Simulation summary

At the Boltzmann equation in PET-MAD, on a structure that the potential relaxed and DFT didn't level, CdNiO3 (#148) (temperature: 300) shows a share of the lattice thermal conductivity that is tunnelling between modes at 300 K by the Boltzmann equation in a learned potential of 2.97 %, a share of the heat-carrying phonons' scattering that is by four-phonon collisions at 300 K by the Boltzmann equation in a learned potential of 7.2 %, a free path beyond which half of the heat is carried at 300 K by the Boltzmann equation in a learned potential of 43.7 nm, a lattice thermal conductivity along a at 300 K by the Boltzmann equation in a learned potential of 8.23 W/(m K), a lattice thermal conductivity along b at 300 K by the Boltzmann equation in a learned potential of 8.23 W/(m K) and a lattice thermal conductivity along c at 300 K by the Boltzmann equation in a learned potential of 6.63 W/(m K).
At the Boltzmann equation in PET-MAD, on a structure that the potential relaxed and DFT didn't level, HgIn2Te4 (P-42c) (temperature: 300) shows a share of the lattice thermal conductivity that is tunnelling between modes at 300 K by the Boltzmann equation in a learned potential of 3.71 %, a share of the heat-carrying phonons' scattering that is by four-phonon collisions at 300 K by the Boltzmann equation in a learned potential of 15.4 %, a free path beyond which half of the heat is carried at 300 K by the Boltzmann equation in a learned potential of 68.8 nm, a lattice thermal conductivity along a at 300 K by the Boltzmann equation in a learned potential of 1.82 W/(m K), a lattice thermal conductivity along b at 300 K by the Boltzmann equation in a learned potential of 1.82 W/(m K) and a lattice thermal conductivity along c at 300 K by the Boltzmann equation in a learned potential of 1.78 W/(m K).
According to Boltzmann equation in PET-MAD, on a structure that the potential relaxed and DFT didn't, KZnGa3P4 (R3m) (temperature: 300) has a share of the lattice thermal conductivity that is tunnelling between modes at 300 K by the Boltzmann equation in a learned potential of 1.20 %, a share of the heat-carrying phonons' scattering that is by four-phonon collisions at 300 K by the Boltzmann equation in a learned potential of 17.1 %, a free path beyond which half of the heat is carried at 300 K by the Boltzmann equation in a learned potential of 30.6 nm, a lattice thermal conductivity along a at 300 K by the Boltzmann equation in a learned potential of 11.18 W/(m K), a lattice thermal conductivity along b at 300 K by the Boltzmann equation in a learned potential of 11.18 W/(m K) and a lattice thermal conductivity along c at 300 K by the Boltzmann equation in a learned potential of 1.71 W/(m K).
At the Boltzmann equation in PET-MAD, on a structure that the potential relaxed and DFT didn't level, IO4Y3 (#63) (temperature: 300) shows a share of the lattice thermal conductivity that is tunnelling between modes at 300 K by the Boltzmann equation in a learned potential of 4.19 %, a share of the heat-carrying phonons' scattering that is by four-phonon collisions at 300 K by the Boltzmann equation in a learned potential of 5.3 %, a free path beyond which half of the heat is carried at 300 K by the Boltzmann equation in a learned potential of 18.7 nm, a lattice thermal conductivity along a at 300 K by the Boltzmann equation in a learned potential of 8.57 W/(m K), a lattice thermal conductivity along b at 300 K by the Boltzmann equation in a learned potential of 4.50 W/(m K) and a lattice thermal conductivity along c at 300 K by the Boltzmann equation in a learned potential of 6.31 W/(m K).
At the Boltzmann equation in PET-OMat, on a structure that the potential relaxed and DFT didn't level, Au2FeO4Rh (#166) (temperature: 300) shows a share of the lattice thermal conductivity that is tunnelling between modes at 300 K by the Boltzmann equation in a learned potential of 0.50 %, a share of the heat-carrying phonons' scattering that is by four-phonon collisions at 300 K by the Boltzmann equation in a learned potential of 14.1 %, a free path beyond which half of the heat is carried at 300 K by the Boltzmann equation in a learned potential of 72.1 nm, a lattice thermal conductivity along a at 300 K by the Boltzmann equation in a learned potential of 25.86 W/(m K), a lattice thermal conductivity along b at 300 K by the Boltzmann equation in a learned potential of 25.86 W/(m K) and a lattice thermal conductivity along c at 300 K by the Boltzmann equation in a learned potential of 29.81 W/(m K).
According to Boltzmann equation in PET-OMat, on a structure that the potential relaxed and DFT didn't, Cs2Mn2O3 (#14) (temperature: 300) has a share of the lattice thermal conductivity that is tunnelling between modes at 300 K by the Boltzmann equation in a learned potential of 17.00 %, a share of the heat-carrying phonons' scattering that is by four-phonon collisions at 300 K by the Boltzmann equation in a learned potential of 11.0 %, a free path beyond which half of the heat is carried at 300 K by the Boltzmann equation in a learned potential of 18.4 nm, a lattice thermal conductivity along a at 300 K by the Boltzmann equation in a learned potential of 1.77 W/(m K), a lattice thermal conductivity along b at 300 K by the Boltzmann equation in a learned potential of 1.23 W/(m K) and a lattice thermal conductivity along c at 300 K by the Boltzmann equation in a learned potential of 1.43 W/(m K).
According to Boltzmann equation in PET-MAD, on a structure that the potential relaxed and DFT didn't, Bi2Cs2Sn (#72) (temperature: 300) has a share of the lattice thermal conductivity that is tunnelling between modes at 300 K by the Boltzmann equation in a learned potential of 8.55 %, a share of the heat-carrying phonons' scattering that is by four-phonon collisions at 300 K by the Boltzmann equation in a learned potential of 12.3 %, a free path beyond which half of the heat is carried at 300 K by the Boltzmann equation in a learned potential of 19.5 nm, a lattice thermal conductivity along a at 300 K by the Boltzmann equation in a learned potential of 0.40 W/(m K), a lattice thermal conductivity along b at 300 K by the Boltzmann equation in a learned potential of 0.29 W/(m K) and a lattice thermal conductivity along c at 300 K by the Boltzmann equation in a learned potential of 0.87 W/(m K).
According to Boltzmann equation in PET-MAD, on a structure that the potential relaxed and DFT didn't, Al2SbP (P-4m2) (temperature: 300) has a share of the lattice thermal conductivity that is tunnelling between modes at 300 K by the Boltzmann equation in a learned potential of 0.11 %, a share of the heat-carrying phonons' scattering that is by four-phonon collisions at 300 K by the Boltzmann equation in a learned potential of 13.5 %, a free path beyond which half of the heat is carried at 300 K by the Boltzmann equation in a learned potential of 271.0 nm, a lattice thermal conductivity along a at 300 K by the Boltzmann equation in a learned potential of 41.72 W/(m K), a lattice thermal conductivity along b at 300 K by the Boltzmann equation in a learned potential of 41.72 W/(m K) and a lattice thermal conductivity along c at 300 K by the Boltzmann equation in a learned potential of 34.69 W/(m K).
At the Boltzmann equation in PET-MAD, on a structure that the potential relaxed and DFT didn't level, AsCsK2Te3 (#198) (temperature: 300) shows a share of the lattice thermal conductivity that is tunnelling between modes at 300 K by the Boltzmann equation in a learned potential of 31.58 %, a share of the heat-carrying phonons' scattering that is by four-phonon collisions at 300 K by the Boltzmann equation in a learned potential of 13.1 %, a free path beyond which half of the heat is carried at 300 K by the Boltzmann equation in a learned potential of 13.1 nm, a lattice thermal conductivity along a at 300 K by the Boltzmann equation in a learned potential of 0.26 W/(m K), a lattice thermal conductivity along b at 300 K by the Boltzmann equation in a learned potential of 0.26 W/(m K) and a lattice thermal conductivity along c at 300 K by the Boltzmann equation in a learned potential of 0.26 W/(m K).
According to Boltzmann equation in PET-MAD, on a structure that the potential relaxed and DFT didn't, AsLiZn (#216) (temperature: 300) has a share of the lattice thermal conductivity that is tunnelling between modes at 300 K by the Boltzmann equation in a learned potential of 1.01 %, a share of the heat-carrying phonons' scattering that is by four-phonon collisions at 300 K by the Boltzmann equation in a learned potential of 8.9 %, a free path beyond which half of the heat is carried at 300 K by the Boltzmann equation in a learned potential of 31.0 nm, a lattice thermal conductivity along a at 300 K by the Boltzmann equation in a learned potential of 6.55 W/(m K), a lattice thermal conductivity along b at 300 K by the Boltzmann equation in a learned potential of 6.55 W/(m K) and a lattice thermal conductivity along c at 300 K by the Boltzmann equation in a learned potential of 6.55 W/(m K).
At the Boltzmann equation in PET-MAD, on a structure that the potential relaxed and DFT didn't level, CTeY2 (#166) (temperature: 300) shows a share of the lattice thermal conductivity that is tunnelling between modes at 300 K by the Boltzmann equation in a learned potential of 1.57 %, a share of the heat-carrying phonons' scattering that is by four-phonon collisions at 300 K by the Boltzmann equation in a learned potential of 7.6 %, a free path beyond which half of the heat is carried at 300 K by the Boltzmann equation in a learned potential of 20.4 nm, a lattice thermal conductivity along a at 300 K by the Boltzmann equation in a learned potential of 5.29 W/(m K), a lattice thermal conductivity along b at 300 K by the Boltzmann equation in a learned potential of 5.29 W/(m K) and a lattice thermal conductivity along c at 300 K by the Boltzmann equation in a learned potential of 8.26 W/(m K).
At the Boltzmann equation in PET-MAD, on a structure that the potential relaxed and DFT didn't level, F2Zn (#205) (temperature: 300) shows a share of the lattice thermal conductivity that is tunnelling between modes at 300 K by the Boltzmann equation in a learned potential of 13.52 %, a share of the heat-carrying phonons' scattering that is by four-phonon collisions at 300 K by the Boltzmann equation in a learned potential of 7.0 %, a free path beyond which half of the heat is carried at 300 K by the Boltzmann equation in a learned potential of 8.4 nm, a lattice thermal conductivity along a at 300 K by the Boltzmann equation in a learned potential of 4.65 W/(m K), a lattice thermal conductivity along b at 300 K by the Boltzmann equation in a learned potential of 4.65 W/(m K) and a lattice thermal conductivity along c at 300 K by the Boltzmann equation in a learned potential of 4.65 W/(m K).
According to Boltzmann equation in PET-MAD, on a structure that the potential relaxed and DFT didn't, AuCs3Cu2P2 (#12) (temperature: 300) has a share of the lattice thermal conductivity that is tunnelling between modes at 300 K by the Boltzmann equation in a learned potential of 26.00 %, a share of the heat-carrying phonons' scattering that is by four-phonon collisions at 300 K by the Boltzmann equation in a learned potential of 31.0 %, a free path beyond which half of the heat is carried at 300 K by the Boltzmann equation in a learned potential of 4.3 nm, a lattice thermal conductivity along a at 300 K by the Boltzmann equation in a learned potential of 0.53 W/(m K), a lattice thermal conductivity along b at 300 K by the Boltzmann equation in a learned potential of 0.49 W/(m K) and a lattice thermal conductivity along c at 300 K by the Boltzmann equation in a learned potential of 0.55 W/(m K).
At the Boltzmann equation in PET-MAD, on a structure that the potential relaxed and DFT didn't level, GeN2Zn (#122) (temperature: 300) shows a share of the lattice thermal conductivity that is tunnelling between modes at 300 K by the Boltzmann equation in a learned potential of 0.56 %, a share of the heat-carrying phonons' scattering that is by four-phonon collisions at 300 K by the Boltzmann equation in a learned potential of 3.3 %, a free path beyond which half of the heat is carried at 300 K by the Boltzmann equation in a learned potential of 298.5 nm, a lattice thermal conductivity along a at 300 K by the Boltzmann equation in a learned potential of 62.44 W/(m K), a lattice thermal conductivity along b at 300 K by the Boltzmann equation in a learned potential of 62.44 W/(m K) and a lattice thermal conductivity along c at 300 K by the Boltzmann equation in a learned potential of 67.41 W/(m K).
At the Boltzmann equation in PET-MAD, on a structure that the potential relaxed and DFT didn't level, Li2MgS4Si (#121) (temperature: 300) shows a share of the lattice thermal conductivity that is tunnelling between modes at 300 K by the Boltzmann equation in a learned potential of 1.24 %, a share of the heat-carrying phonons' scattering that is by four-phonon collisions at 300 K by the Boltzmann equation in a learned potential of 11.4 %, a free path beyond which half of the heat is carried at 300 K by the Boltzmann equation in a learned potential of 74.3 nm, a lattice thermal conductivity along a at 300 K by the Boltzmann equation in a learned potential of 16.38 W/(m K), a lattice thermal conductivity along b at 300 K by the Boltzmann equation in a learned potential of 16.38 W/(m K) and a lattice thermal conductivity along c at 300 K by the Boltzmann equation in a learned potential of 10.29 W/(m K).
According to Boltzmann equation in PET-MAD, on a structure that the potential relaxed and DFT didn't, phenacite (Be2O4Si) (temperature: 300) has a share of the lattice thermal conductivity that is tunnelling between modes at 300 K by the Boltzmann equation in a learned potential of 1.40 %, a share of the heat-carrying phonons' scattering that is by four-phonon collisions at 300 K by the Boltzmann equation in a learned potential of 3.0 %, a free path beyond which half of the heat is carried at 300 K by the Boltzmann equation in a learned potential of 177.6 nm, a lattice thermal conductivity along a at 300 K by the Boltzmann equation in a learned potential of 49.70 W/(m K), a lattice thermal conductivity along b at 300 K by the Boltzmann equation in a learned potential of 49.70 W/(m K) and a lattice thermal conductivity along c at 300 K by the Boltzmann equation in a learned potential of 79.62 W/(m K).
According to Boltzmann equation in PET-MAD, on a structure that the potential relaxed and DFT didn't, Cu3NbSe3Te (#160) (temperature: 300) has a share of the lattice thermal conductivity that is tunnelling between modes at 300 K by the Boltzmann equation in a learned potential of 6.45 %, a share of the heat-carrying phonons' scattering that is by four-phonon collisions at 300 K by the Boltzmann equation in a learned potential of 25.3 %, a free path beyond which half of the heat is carried at 300 K by the Boltzmann equation in a learned potential of 59.2 nm, a lattice thermal conductivity along a at 300 K by the Boltzmann equation in a learned potential of 1.84 W/(m K), a lattice thermal conductivity along b at 300 K by the Boltzmann equation in a learned potential of 1.84 W/(m K) and a lattice thermal conductivity along c at 300 K by the Boltzmann equation in a learned potential of 1.90 W/(m K).
According to Boltzmann equation in PET-MAD, on a structure that the potential relaxed and DFT didn't, BaHfSe3 (Pnma) (temperature: 300) has a share of the lattice thermal conductivity that is tunnelling between modes at 300 K by the Boltzmann equation in a learned potential of 7.98 %, a share of the heat-carrying phonons' scattering that is by four-phonon collisions at 300 K by the Boltzmann equation in a learned potential of 5.8 %, a free path beyond which half of the heat is carried at 300 K by the Boltzmann equation in a learned potential of 19.0 nm, a lattice thermal conductivity along a at 300 K by the Boltzmann equation in a learned potential of 1.24 W/(m K), a lattice thermal conductivity along b at 300 K by the Boltzmann equation in a learned potential of 2.81 W/(m K) and a lattice thermal conductivity along c at 300 K by the Boltzmann equation in a learned potential of 1.18 W/(m K).
At the Boltzmann equation in PET-MAD, on a structure that the potential relaxed and DFT didn't level, AgLaO4Pd2 (#131) (temperature: 300) shows a share of the lattice thermal conductivity that is tunnelling between modes at 300 K by the Boltzmann equation in a learned potential of 8.57 %, a share of the heat-carrying phonons' scattering that is by four-phonon collisions at 300 K by the Boltzmann equation in a learned potential of 8.9 %, a free path beyond which half of the heat is carried at 300 K by the Boltzmann equation in a learned potential of 10.9 nm, a lattice thermal conductivity along a at 300 K by the Boltzmann equation in a learned potential of 1.97 W/(m K), a lattice thermal conductivity along b at 300 K by the Boltzmann equation in a learned potential of 1.97 W/(m K) and a lattice thermal conductivity along c at 300 K by the Boltzmann equation in a learned potential of 6.51 W/(m K).
In experiments on HfO2 (phase not stated), the thermal conductivity is 1.67 W/(m K) (311 K). According to Boltzmann equation in PET-MAD, on a structure that the potential relaxed and DFT didn't, rutile HfO2 (P42/mnm) (temperature: 300, grain: 20) has a share of the lattice thermal conductivity that is tunnelling between modes at 300 K by the Boltzmann equation in a learned potential of 1.00 %, a share of the heat-carrying phonons' scattering that is by four-phonon collisions at 300 K by the Boltzmann equation in a learned potential of 4.0 %, a free path beyond which half of the heat is carried at 300 K by the Boltzmann equation in a learned potential of 41.4 nm, a lattice thermal conductivity along a at 300 K by the Boltzmann equation in a learned potential of 22.00 W/(m K), a lattice thermal conductivity along b at 300 K by the Boltzmann equation in a learned potential of 22.00 W/(m K) and a lattice thermal conductivity along c at 300 K by the Boltzmann equation in a learned potential of 31.28 W/(m K).
At the Boltzmann equation in PET-OMat, on a structure that the potential relaxed and DFT didn't level, F4MnV (#62) (temperature: 300) shows a share of the lattice thermal conductivity that is tunnelling between modes at 300 K by the Boltzmann equation in a learned potential of 8.00 %, a share of the heat-carrying phonons' scattering that is by four-phonon collisions at 300 K by the Boltzmann equation in a learned potential of 11.0 %, a free path beyond which half of the heat is carried at 300 K by the Boltzmann equation in a learned potential of 16.5 nm, a lattice thermal conductivity along a at 300 K by the Boltzmann equation in a learned potential of 3.79 W/(m K), a lattice thermal conductivity along b at 300 K by the Boltzmann equation in a learned potential of 3.87 W/(m K) and a lattice thermal conductivity along c at 300 K by the Boltzmann equation in a learned potential of 11.48 W/(m K).
According to Boltzmann equation in PET-MAD, on a structure that the potential relaxed and DFT didn't, Zn2AsI (I-42d) (temperature: 300) has a share of the lattice thermal conductivity that is tunnelling between modes at 300 K by the Boltzmann equation in a learned potential of 22.46 %, a share of the heat-carrying phonons' scattering that is by four-phonon collisions at 300 K by the Boltzmann equation in a learned potential of 21.9 %, a free path beyond which half of the heat is carried at 300 K by the Boltzmann equation in a learned potential of 9.9 nm, a lattice thermal conductivity along a at 300 K by the Boltzmann equation in a learned potential of 0.79 W/(m K), a lattice thermal conductivity along b at 300 K by the Boltzmann equation in a learned potential of 0.79 W/(m K) and a lattice thermal conductivity along c at 300 K by the Boltzmann equation in a learned potential of 0.88 W/(m K).
At the Boltzmann equation in PET-MAD, on a structure that the potential relaxed and DFT didn't level, Ag2Cs3LiSi3Te9 (#198) (temperature: 300) shows a share of the lattice thermal conductivity that is tunnelling between modes at 300 K by the Boltzmann equation in a learned potential of 67.66 %, a share of the heat-carrying phonons' scattering that is by four-phonon collisions at 300 K by the Boltzmann equation in a learned potential of 13.6 %, a free path beyond which half of the heat is carried at 300 K by the Boltzmann equation in a learned potential of 9.0 nm, a lattice thermal conductivity along a at 300 K by the Boltzmann equation in a learned potential of 0.16 W/(m K), a lattice thermal conductivity along b at 300 K by the Boltzmann equation in a learned potential of 0.16 W/(m K) and a lattice thermal conductivity along c at 300 K by the Boltzmann equation in a learned potential of 0.16 W/(m K).
At the Boltzmann equation in PET-OMat, on a structure that the potential relaxed and DFT didn't level, AgSr2Cu2V3O12 (I41/a) (temperature: 300) shows a share of the lattice thermal conductivity that is tunnelling between modes at 300 K by the Boltzmann equation in a learned potential of 73.59 %, a share of the heat-carrying phonons' scattering that is by four-phonon collisions at 300 K by the Boltzmann equation in a learned potential of 12.1 %, a free path beyond which half of the heat is carried at 300 K by the Boltzmann equation in a learned potential of 1.5 nm, a lattice thermal conductivity along a at 300 K by the Boltzmann equation in a learned potential of 0.90 W/(m K), a lattice thermal conductivity along b at 300 K by the Boltzmann equation in a learned potential of 0.90 W/(m K) and a lattice thermal conductivity along c at 300 K by the Boltzmann equation in a learned potential of 0.65 W/(m K).
At the Boltzmann equation in PET-MAD, on a structure that the potential relaxed and DFT didn't level, MgTiB2O6 (R-3) (temperature: 300) shows a share of the lattice thermal conductivity that is tunnelling between modes at 300 K by the Boltzmann equation in a learned potential of 3.87 %, a share of the heat-carrying phonons' scattering that is by four-phonon collisions at 300 K by the Boltzmann equation in a learned potential of 5.9 %, a free path beyond which half of the heat is carried at 300 K by the Boltzmann equation in a learned potential of 19.9 nm, a lattice thermal conductivity along a at 300 K by the Boltzmann equation in a learned potential of 12.13 W/(m K), a lattice thermal conductivity along b at 300 K by the Boltzmann equation in a learned potential of 12.13 W/(m K) and a lattice thermal conductivity along c at 300 K by the Boltzmann equation in a learned potential of 8.39 W/(m K).
According to Boltzmann equation in PET-MAD, on a structure that the potential relaxed and DFT didn't, CdGa2P4Si (#82) (temperature: 300) has a share of the lattice thermal conductivity that is tunnelling between modes at 300 K by the Boltzmann equation in a learned potential of 0.38 %, a share of the heat-carrying phonons' scattering that is by four-phonon collisions at 300 K by the Boltzmann equation in a learned potential of 7.9 %, a free path beyond which half of the heat is carried at 300 K by the Boltzmann equation in a learned potential of 428.6 nm, a lattice thermal conductivity along a at 300 K by the Boltzmann equation in a learned potential of 19.71 W/(m K), a lattice thermal conductivity along b at 300 K by the Boltzmann equation in a learned potential of 19.71 W/(m K) and a lattice thermal conductivity along c at 300 K by the Boltzmann equation in a learned potential of 15.61 W/(m K).
In the lab, La2O7Zr2 (Fd-3m) shows a thermal conductivity of 1.6 W/(m K) (pyrochlore, approximate). According to Boltzmann equation in PET-MAD, on a structure that the potential relaxed and DFT didn't, La2O7Zr2 (#227) (temperature: 300) has a share of the lattice thermal conductivity that is tunnelling between modes at 300 K by the Boltzmann equation in a learned potential of 26.92 %, a share of the heat-carrying phonons' scattering that is by four-phonon collisions at 300 K by the Boltzmann equation in a learned potential of 12.7 %, a free path beyond which half of the heat is carried at 300 K by the Boltzmann equation in a learned potential of 12.2 nm, a lattice thermal conductivity along a at 300 K by the Boltzmann equation in a learned potential of 2.26 W/(m K), a lattice thermal conductivity along b at 300 K by the Boltzmann equation in a learned potential of 2.26 W/(m K) and a lattice thermal conductivity along c at 300 K by the Boltzmann equation in a learned potential of 2.26 W/(m K).
At the Boltzmann equation in PET-MAD, on a structure that the potential relaxed and DFT didn't level, NiO2 (#227) (temperature: 300, grain: 50) shows a share of the lattice thermal conductivity that is tunnelling between modes at 300 K by the Boltzmann equation in a learned potential of 1.00 %, a share of the heat-carrying phonons' scattering that is by four-phonon collisions at 300 K by the Boltzmann equation in a learned potential of 2.0 %, a free path beyond which half of the heat is carried at 300 K by the Boltzmann equation in a learned potential of 224.7 nm, a lattice thermal conductivity along a at 300 K by the Boltzmann equation in a learned potential of 97.73 W/(m K), a lattice thermal conductivity along b at 300 K by the Boltzmann equation in a learned potential of 97.73 W/(m K) and a lattice thermal conductivity along c at 300 K by the Boltzmann equation in a learned potential of 97.73 W/(m K).
At the Boltzmann equation in PET-MAD, on a structure that the potential relaxed and DFT didn't level, PtS2Zn (#131) (temperature: 300) shows a share of the lattice thermal conductivity that is tunnelling between modes at 300 K by the Boltzmann equation in a learned potential of 0.45 %, a share of the heat-carrying phonons' scattering that is by four-phonon collisions at 300 K by the Boltzmann equation in a learned potential of 14.9 %, a free path beyond which half of the heat is carried at 300 K by the Boltzmann equation in a learned potential of 135.5 nm, a lattice thermal conductivity along a at 300 K by the Boltzmann equation in a learned potential of 37.36 W/(m K), a lattice thermal conductivity along b at 300 K by the Boltzmann equation in a learned potential of 37.36 W/(m K) and a lattice thermal conductivity along c at 300 K by the Boltzmann equation in a learned potential of 16.47 W/(m K).
Measurements on O2Sn (P42/mnm) find a thermal conductivity of 55 W/(m K) (rutile, in the basal plane) and a thermal conductivity of 51.4 W/(m K) (tetragonal, single crystal, along c, 298 K, laser flash). According to Boltzmann equation in PET-MAD, on a structure that the potential relaxed and DFT didn't, rutile O2Sn (temperature: 300, grain: 20) has a share of the lattice thermal conductivity that is tunnelling between modes at 300 K by the Boltzmann equation in a learned potential of 0.38 %, a share of the heat-carrying phonons' scattering that is by four-phonon collisions at 300 K by the Boltzmann equation in a learned potential of 4.4 %, a free path beyond which half of the heat is carried at 300 K by the Boltzmann equation in a learned potential of 67.4 nm, a lattice thermal conductivity along a at 300 K by the Boltzmann equation in a learned potential of 37.55 W/(m K), a lattice thermal conductivity along b at 300 K by the Boltzmann equation in a learned potential of 37.55 W/(m K) and a lattice thermal conductivity along c at 300 K by the Boltzmann equation in a learned potential of 59.52 W/(m K).
At the Boltzmann equation in PET-OMat, on a structure that the potential relaxed and DFT didn't level, CoMnO4Rb (#11) (temperature: 300) shows a share of the lattice thermal conductivity that is tunnelling between modes at 300 K by the Boltzmann equation in a learned potential of 2.00 %, a share of the heat-carrying phonons' scattering that is by four-phonon collisions at 300 K by the Boltzmann equation in a learned potential of 6.0 %, a free path beyond which half of the heat is carried at 300 K by the Boltzmann equation in a learned potential of 25.6 nm, a lattice thermal conductivity along a at 300 K by the Boltzmann equation in a learned potential of 23.19 W/(m K), a lattice thermal conductivity along b at 300 K by the Boltzmann equation in a learned potential of 25.37 W/(m K) and a lattice thermal conductivity along c at 300 K by the Boltzmann equation in a learned potential of 2.52 W/(m K).
Measurements on CCaO3 (Pnma) find a thermal conductivity of 2.23 W/(m K) (aragonite, polycrystal, 298 K, average over crystal orientations). According to Boltzmann equation in PET-MAD, on a structure that the potential relaxed and DFT didn't, aragonite CCaO3 (#62) (temperature: 300) has a share of the lattice thermal conductivity that is tunnelling between modes at 300 K by the Boltzmann equation in a learned potential of 25.00 %, a share of the heat-carrying phonons' scattering that is by four-phonon collisions at 300 K by the Boltzmann equation in a learned potential of 24.0 %, a free path beyond which half of the heat is carried at 300 K by the Boltzmann equation in a learned potential of 4.6 nm, a lattice thermal conductivity along a at 300 K by the Boltzmann equation in a learned potential of 2.05 W/(m K), a lattice thermal conductivity along b at 300 K by the Boltzmann equation in a learned potential of 2.19 W/(m K) and a lattice thermal conductivity along c at 300 K by the Boltzmann equation in a learned potential of 1.91 W/(m K).